First-principles data

Compound	Symmetry	Case	Functional	Remark	Result
rhombohedral Zr₈O₃N₉	R3̄	(011̄2) slab	r2SCAN	-	surface energy 1.50 J m⁻²
monoclinic RhSnBr₅	P2₁	point defect In(Sn)	the study of a defect (r2SCAN+rVV10, along one configuration coordinate)	relaxed again to a volume 8% smaller than its try's	room-temperature linewidth of the acceptor emission band 0.19 eV
Zn23Cr7HfGeN32	Cm	(001) surface, no spin	r2SCAN	-	surface energy 1.06 J m⁻²
monoclinic Ba₉Ni₄Sn₅O₂₇	Cm	-	HSE06	-	calculated band gap 3.30 eV
monoclinic RbAgZrSeS₂	P2₁/m	gap: HSE06, wavelength: 589, thickness: 500	an independent-particle absorption spectrum (r2SCAN, shifted to HSE06's gap)	-	calculated optical absorption edge minus bandgap 0.91 eV; 589 nm refractive index 2.89; birefringence Δn at 589 nm 0.517
triclinic BiSb₃O₄(AsO₄)₄	P1	-	r2SCAN+D4	-	volume 14.4 Å^3/atom
tetragonal Ca₅Al₆V₄O₂₄	I4₁22	(101) slab	r2SCAN	-	surface energy 1.19 J m⁻²
monoclinic Ca₂AlAsO₆	P2₁/c	-	HSE06	-	calculated smallest direct gap 4.67 eV; bandgap calculated with spin–orbit coupling (SOC) 4.66 eV
rhombohedral Zr₃AsS₄	R3̄m	-	r2SCAN	-	volume 23.1 Å^3/atom
tetragonal Ge₁₁Se₂₀F₄	P4̄	-	G0W0@r2SCAN	-	calculated Eg^QP (G₀W₀) 2.93 eV
monoclinic ordered Ta₀.₇₅Nb₀.₂₅O₅As	P2₁	-	r2SCAN	-	incompressibility 51 GPa
orthorhombic K₂CuGaAs₂	Ibam	-	r2SCAN	-	r2SCAN high-frequency relative permittivity 7.51
orthorhombic GdSn₂₂SbO₄₈	Cmm2	-	r2SCAN	-	D_calc 6.91 g/cm³; energy relative to the most stable decomposition products 18 meV per atom; atomisation energy per atom 4.89 eV atom⁻¹
NaAgSc6I12	R-3	-	r2SCAN+rVV10	-	volume 33.2 Å^3/atom
tetragonal ordered WGe₁.₅Si₀.₅	P4̄m2	-	r2SCAN	-	volume 15.4 Å^3/atom
monoclinic Pt₁₅TcS₁₆	C2/m	-	r2SCAN	-	volume 17.3 Å^3/atom
trigonal Ca₃Sn₂As₂Se₂	P3̄m1	-	r2SCAN	-	incompressibility 48 GPa
tetragonal Sm₂YAu₃Sb₄	I4̄2d	-	r2SCAN	-	incompressibility 85 GPa
trigonal NiAuSn₂	P3̄m1	-	r2SCAN	-	elastic shear modulus 40 GPa; modulus of elasticity in tension 108 GPa
orthorhombic Ga₃AsS₃	Cmc2₁	-	HSE06	-	calculated smallest direct gap 2.57 eV; bandgap calculated with spin–orbit coupling (SOC) 2.56 eV
monoclinic NaWO₃	C2/m	-	r2SCAN	-	net magnetization 0.00 μB/atom
trigonal Fe₂Si	P3̄m1	-	r2SCAN	-	net magnetization 1.30 μB/atom
orthorhombic ZnAlPS	Pmc2₁	-	HSE06	-	calculated band gap 3.08 eV
GdBi8Ge7SbTe19	Cm	(101) surface	r2SCAN+rVV10	perhaps lowered by a distortion	surface energy 0.40 J m⁻²
triclinic Sr₁₆AcBi₈Sc₇O₄₈	P1̄	-	HSE06	-	energy relative to the most stable decomposition products 18 meV per atom
trigonal AcFeGe₂O₇	P3₁21	-	r2SCAN+U	-	maximum local magnetic moment 3.98 μ_B; magnetization 0.00 T; energy of the lowest non-ferromagnetic order relative to the ferromagnetic state -42 meV per magnetic atom
trigonal Nb₇In₂C₆	P3̄m1	-	r2SCAN	-	D_calc 7.92 g/cm³; atomisation energy per atom 6.94 eV atom⁻¹; DOS at the Fermi level 0.259 per eV per atom
hexagonal Ti₈CrB₁₈	P6/mmm	-	r2SCAN	-	volume 8.4 Å^3/atom
TiTa2N5	Cmcm	-	r2SCAN	the magnetic order is undecided	net magnetization 0.08 μB/atom
cubic PbCu₄Au₃O₁₂	Im3̄	-	r2SCAN	-	incompressibility 186 GPa
tetragonal MgInGaTe₄	I4̄	point defect Sb(Te)	the study of a defect (r2SCAN+rVV10, against HSE06's band edges)	-	defect formation energy at mid-gap under the most favorable growth conditions 0.96 eV
In7Te8I5	P1	-	HSE06	-	calculated band gap 1.83 eV